Calculated properties

Hf3N2 (space group #71) | r²SCAN | volume 13.9 Å3/atom
Cu3GaS4 (space group #31), neutral copper vacancy defect, Cu-rich | r²SCAN | ΔE_f 1.91 eV